When monoclinic (P21/c) ZrO2 with Ge on 12.5% of the cation sites (stress-free, one quasi-random Zr28Ge4O64 cell) is calculated with r²SCAN+rVV10 (remark: not checked against measurements; the monoclinic phase is strongly distorted), the shortest edge length of the pseudo-cubic unit cell is 5.102 Å, the middle pseudocubic lattice parameter is 5.107 Å and the longest edge of the pseudocubic cell is 5.354 Å.
When antipolar orthorhombic (Pbca) Hf0.5Zr0.5O2 with Ge on 3.12% of the cation sites and uncompensated vacancies on 3.12% of the O sites (stress-free, one quasi-random Zr16Hf15GeO62 cell) is calculated with r²SCAN+rVV10 (remark: not checked against measurements), the shortest edge length of the pseudo-cubic unit cell is 5.001 Å, the middle pseudocubic lattice parameter is 5.076 Å and the longest edge of the pseudocubic cell is 5.244 Å.
We ran r²SCAN on co-substituted antipolar Pbca-HfO<sub>2</sub> with Al at a cation fraction of 3.12% and F at an anion fraction of 1.56% (0 GPa, Hf<sub>31</sub>AlO<sub>63</sub>F quasirandom supercell, single configuration) (remark: not checked against measurements) and found that its shortest edge length of the pseudo-cubic unit cell is 4.999 Å, its middle pseudocubic lattice parameter is 5.057 Å and its longest edge of the pseudocubic cell is 5.222 Å.
When monoclinic (P21/c) Hf0.5Zr0.5O2 (clamped to the polar phase's (001) plane at +1% biaxial strain, in its own lowest orientation, one quasi-random Hf16Zr16O64 cell) is calculated with GGA-PBEsol (remark: not checked against measurements), the shortest edge length of the pseudo-cubic unit cell is 5.085 Å, the middle pseudocubic lattice parameter is 5.231 Å and the longest edge of the pseudocubic cell is 5.295 Å.
We ran r²SCAN+rVV10 on P21/c HfO<sub>2</sub> with 12.5% of the cations replaced by Yb, charge-balanced by O vacancies at 3.12% site concentration (0 GPa, Hf<sub>28</sub>Yb<sub>4</sub>O<sub>62</sub> quasirandom supercell, single configuration) (remark: not checked against measurements) and found that its shortest edge length of the pseudo-cubic unit cell is 5.147 Å, its middle pseudocubic lattice parameter is 5.184 Å and its longest edge of the pseudocubic cell is 5.304 Å.
We ran r²SCAN on antipolar orthorhombic (Pbca) Hf<sub>0.5</sub>Zr<sub>0.5</sub>O<sub>2</sub> where Si occupies 6.25% of the cation sites and uncompensated vacancies occupy 3.12% of the O sites (0 GPa, Hf<sub>15</sub>Zr<sub>15</sub>Si<sub>2</sub>O<sub>62</sub> quasirandom supercell, single configuration) (remark: not checked against measurements) and found that its shortest edge length of the pseudo-cubic unit cell is 5.027 Å, its middle pseudocubic lattice parameter is 5.082 Å and its longest edge of the pseudocubic cell is 5.228 Å.
When Si-Sn co-doped m-HfO<sub>2</sub> (P21/c), 3.12 cat% Si and 3.12 cat% Sn (0 GPa, Hf<sub>30</sub>SiSnO<sub>64</sub> quasirandom supercell, single configuration) is calculated with GGA-PBEsol (remark: not checked against measurements), the shortest edge length of the pseudo-cubic unit cell is 5.085 Å, the middle pseudocubic lattice parameter is 5.142 Å and the longest edge of the pseudocubic cell is 5.295 Å.
When Ce-doped antipolar orthorhombic Pbca HfO<sub>2</sub> with 6.25% of the cation sites occupied by Ce (in-plane lattice fixed to the polar phase's (111) plane at +3% biaxial strain, most stable orientation of this phase, one Hf<sub>30</sub>Ce<sub>2</sub>O<sub>64</sub> special quasirandom structure) is calculated with r²SCAN (remark: not checked against measurements), the shortest edge length of the pseudo-cubic unit cell is 5.116 Å, the middle pseudocubic lattice parameter is 5.144 Å and the longest edge of the pseudocubic cell is 5.314 Å.
We ran r²SCAN on HfO<sub>2</sub>, tetragonal, S.G. P42/nmc, 6.25% of cation sites occupied by Sn (in-plane lattice fixed to the polar phase's (001) plane at -2% biaxial strain, most stable orientation of this phase, one Hf<sub>30</sub>Sn<sub>2</sub>O<sub>64</sub> special quasirandom structure) (remark: not checked against measurements; the tetragonal cell is distorted, and is tetragonal only on average) and found that its shortest edge length of the pseudo-cubic unit cell is 4.927 Å, its middle pseudocubic lattice parameter is 5.150 Å and its longest edge of the pseudocubic cell is 5.281 Å.
We ran r²SCAN on Hf<sub>0.5</sub>Zr<sub>0.5</sub>O<sub>2</sub>, tetragonal, S.G. P42/nmc, 6.25% of cation sites occupied by Ti (in-plane lattice fixed to the polar phase's (001) plane at -1% biaxial strain, most stable orientation of this phase, one Hf<sub>15</sub>Zr<sub>15</sub>Ti<sub>2</sub>O<sub>64</sub> special quasirandom structure) (remark: not checked against measurements; the tetragonal cell is distorted, and is tetragonal only on average) and found that its shortest edge length of the pseudo-cubic unit cell is 4.980 Å, its middle pseudocubic lattice parameter is 5.132 Å and its longest edge of the pseudocubic cell is 5.212 Å.
We ran HSE on (Sc, Nb)-codoped t-ZrO<sub>2</sub> (P42/nmc) with dopants on 6.25% and 6.25% of cation sites, respectively (0 GPa, Zr<sub>28</sub>Sc<sub>2</sub>Nb<sub>2</sub>O<sub>64</sub> quasirandom supercell, single configuration) (remark: not checked against measurements) and found that its shortest edge length of the pseudo-cubic unit cell is 5.065 Å, its middle pseudocubic lattice parameter is 5.070 Å and its longest edge of the pseudocubic cell is 5.205 Å.
When P21/c ZrO<sub>2</sub> with 6.25% of the cations replaced by Y, charge-balanced by O vacancies at 1.56% site concentration (in-plane lattice fixed to the polar phase's (111) plane at +3% biaxial strain, most stable orientation of this phase, one Zr<sub>30</sub>Y<sub>2</sub>O<sub>63</sub> special quasirandom structure) is calculated with DFT-LDA (remark: not checked against measurements), the shortest edge length of the pseudo-cubic unit cell is 4.975 Å, the middle pseudocubic lattice parameter is 5.121 Å and the longest edge of the pseudocubic cell is 5.325 Å.
When lutetium-doped tetragonal HfO<sub>2</sub> (space group P42/nmc) with Lu on 6.25% of its cation sites and compensating vacancies on 1.56% of its O sites (0 GPa, Hf<sub>30</sub>Lu<sub>2</sub>O<sub>63</sub> quasirandom supercell, single configuration) is calculated with DFT-LDA (remark: not checked against measurements), the shortest edge length of the pseudo-cubic unit cell is 5.014 Å, the middle pseudocubic lattice parameter is 5.020 Å and the longest edge of the pseudocubic cell is 5.080 Å.
When P21/c-phase ZrO<sub>2</sub> with 12.5% of the cation sites taken by Y and 6.25% of the anion sites taken by F (0 GPa, Zr<sub>28</sub>Y<sub>4</sub>O<sub>60</sub>F<sub>4</sub> quasirandom supercell, single configuration) is calculated with r²SCAN+rVV10 (remark: not checked against measurements), the shortest edge length of the pseudo-cubic unit cell is 5.194 Å, the middle pseudocubic lattice parameter is 5.240 Å and the longest edge of the pseudocubic cell is 5.349 Å.
When tetragonal (P42/nmc) Hf0.5Zr0.5O2 with Zn on 3.12% of the cation sites and compensating vacancies on 1.56% of the O sites (stress-free, one quasi-random Zr16Hf15ZnO63 cell) is calculated with HSE (remark: not checked against measurements; the tetragonal cell is distorted, and is tetragonal only on average), the shortest edge length of the pseudo-cubic unit cell is 5.082 Å, the middle pseudocubic lattice parameter is 5.089 Å and the longest edge of the pseudocubic cell is 5.185 Å.
We ran DFT-LDA on monoclinic (P21/c) ZrO2 with Ga on 3.12% of the cation sites and F on 1.56% of the anion sites (stress-free, one quasi-random Zr31GaO63F cell) (remark: not checked against measurements) and found that its shortest edge length of the pseudo-cubic unit cell is 5.085 Å, its middle pseudocubic lattice parameter is 5.167 Å and its longest edge of the pseudocubic cell is 5.251 Å.